Simulation summary

Crystal	Symmetry	Case	Functional	Remark	Result
a-InZnO (In:Zn = 1:2)	-	O atom (bonded to 1 In and 3 Zn; 3.62 Å from the defect) at an O vacancy holding one H (charge -1; as H on metal; the missing O was bonded to 2 In and 2 Zn; nearest metals In at 1.9 Å, Zn at 2.1 Å, Zn at 2.1 Å, In at 2.2 Å and Zn at 3.5 Å)	DFT (r2SCAN)	such values missed their lab check; a learned potential made the glass; it may ionize in a larger cell; metals trap two of the electrons, and in HSE06 such forms are almost never as stable as charge +1	nuclear quadrupole coupling constant C_Q of ¹⁷O 2.54 MHz; asymmetry parameter of the nuclear quadrupole interaction 0.20
aqueous H₂O₂/H₃O⁺ oxidation of the In-P bond in the InP model cluster In(OH)₂(H₂O)-PH₂	-	+3 explicit H2O, [preassociated etchant] = 1 M, stepwise oxidation	PBE0-D3(BJ)/SMD//B3LYP-D4	this method missed its lab check; includes the metal's uptake of water; the metal may hold too few waters	Gibbs energy of the third transition state relative to the separated reactants (In-O forms and In-P breaks, 25 °C) -318.6 kJ/mol
hydroxylated α-cristobalite SiO₂(101) (single silanols, 4.9 OH/nm²)	-	reaction Mg-O-H* + SiMe3(NMe2) → Mg-O-SiMe3* + HNMe2 (next cycle's ligand exchange; following O-H* + MgCp2 → O-Mg(C5H5)* + CpH and then O-Mg(C5H5)* + H2O → O-Mg(OH)* + CpH; the grafted Mg is bonded to two O and one OH of the surface), computational cell spanning 1.63 nm^2	rev-vdW-DF2//r2SCAN+rVV10	not checked against measurements; other bonds change too; the reference surface relaxed to a lower form; the starting fragment isn't quite the equation's	ΔE from infinitely separated reactants to infinitely separated products -0.64 eV; energy of reaction with all products still adsorbed, relative to the isolated reactants -1.60 eV; energy required to desorb the gaseous product 0.95 eV
aluminum nitride	-	Al self-interstitial, N↑ − N↓ equivalent to 1 μB at q = 0 and 0 μB at q = -1, higher-lying local minimum at q = -1	hybrid DFT (HSE06)	-	generalized coordinate change ΔQ, charge states 0/-1 1.77 amu^½ Å; maximum ionic displacement between the 0 and -1 charge states 0.15 Å
OH on Ir(111) + 2.5 Me-amd/nm² precoverage	-	1.61 nm² cell, Me-amd: N,N'-dimethylacetamidinate	rev-vdW-DF2	this method missed its lab check on clean surfaces	ΔE_form (ref. H₂O(g) and H₂(g)) 0.17 eV
CH₃CH₂I(ads) → CH₂CH₂I(ads) + H(ads) on Ru(0001) at a PF₃ precoverage of 2.9 nm⁻²	-	periodic surface cell of 1.02 square nanometres	harmonic transition-state theory on rev-vdW-DF2	this method missed its lab check on clean surfaces' barriers	200 °C forward rate constant, log10(k/s⁻¹) 4.1; 300 °C forward rate constant, log10(k/s⁻¹) 5.5; 400 °C forward rate constant, log10(k/s⁻¹) 6.5
Br-for-OH exchanged GaN(101̄0) at 6.1 per nm², with one OH on each top Ga and one H on each top N before the exchange	-	reaction OH(surface) + HBr(g) → Br(surface) + H2O(g), in-plane supercell area: 0.99 nm2	rev-vdW-DF2//r2SCAN+rVV10	not checked against measurements	integral reaction energy at this coverage, averaged from zero coverage -0.38 eV; interval-averaged reaction energy (coverage from 4.1/nm² to the current coverage) -0.12 eV
o-hafnium oxide	Pca2₁, #29	Zr–C defect pair (Zr_{Hf}–C_{O}), charge +1, spin 1/2, on the O site with 4 Hf at a mean 2.18 Å, about C1 symmetry, nucleus: Zr with 7 O at 1.97 to 2.80 Å and 1 C at 2.25 Å, part of the defect, 2.25 Å from the atom with the most spin	DD-PBE0 on HSE06 geometries	the isotropic part is numerically unsure by about 3 MHz; the electron may be partly the host's own; the isotropic part lacks core polarization	⁹¹Zr Fermi contact term A_iso 6.54 MHz
reaction Rh(acac)(cod)* → Rh(cod)* + acac* on Rh(111) precovered with 2.5 CH3 per nm²	-	1.57 nm² cell, acac: acetylacetonate, cod: 1,5-cyclooctadiene	RPBE//rev-vdW-DF2	the layer rearranges into a higher form than its reference, and a lower one may exist; the search may have missed a lower arrangement of the layer; DFT didn't follow the whole path; the clean surface's value is doubtful	change in transition-state energy from the clean surface, with both energies relative to the gas 0.17 eV
amorphous In-Ga-Zn oxide (In:Ga:Zn = 3:2:1)	-	In atom (bonded to 5 O and 1 H; to 6 O without the defect; 2.23 Å from the defect) at interstitial H (charge -1; as H on metal; nearest metals In at 1.8 Å, In at 2.2 Å, Ga at 3.0 Å, Zn at 3.6 Å and In at 3.7 Å)	LAK on r2SCAN geometries	such values missed their lab check, which had only other elements; a learned potential made the glass; usually not the lowest form at this charge; includes a lasting rearrangement of the glass	¹¹⁵In NMR quadrupolar coupling parameter C_Q -231 MHz
wurtzite ZnO with substitutional Na on 8.33% of cations, charge-compensated by O vacancies on 4.17% of the O sublattice	-	zero pressure, one Zn₄₄Na₄O₄₆ SQS	hybrid DFT (HSE06)	this method missed its lab check	theoretical band gap (counting any defect levels) 2.27 eV
zinc oxide	-	Al–Ag defect pair (Al_{Zn}–Ag_{Zn}), charge +1, spin 1/2, about C1 symmetry, nucleus: Al with 4 O at 1.75 to 1.79 Å, part of the defect, 3.46 Å from the atom with the most spin	DD-PBE0 on HSE06 geometries	the isotropic part lacks core polarization	²⁷Al isotropic hyperfine coupling constant -0.01 MHz; b(²⁷Al) = (A_∥ − A_iso)/2 0.30 MHz